Simulation summary

HSE06-D3(BJ)//r2SCAN+rVV10 with a CCSD(T) cluster correction run on α-cristobalite SiO2(101) with 4.9 single silanols per nm², reaction O-InMe2* + H2O2 → O-InMe(OMe)* + H2O (oxidant's insertion; following O-H* + InMe3 → O-InMe2* + CH4; the grafted In is bonded to one O and one OH of the surface), 1.63 nm² cell (remark: not checked against measurements; a higher saddle may lie on the way; other bonds change too) finished: Ea (from the adsorbed state) = 1.37 eV, E(TS) − E(separated reactants) = 0.53 eV, ΔE‡_rev (from an intermediate) = 4.93 eV
r2SCAN + T-matrix and Boltzmann transport run on 3C-SiC (F-43m), Ga on C's site, charge +1, 2 unpaired electrons, no free-carrier scattering (remark: this method missed its lab check on dopants that give free carriers; the defect's scattering is probably a little low; leaves out scattering by the defect's spin or reorientation; may not be converged in the phonon mesh; rough, as it's largely extrapolated to long waves; rough, as its electronic state depends on the k-points) finished: phonon heat conductivity for 1 × 10²¹ defects per cubic centimeter at room temperature = 57.4 W/mK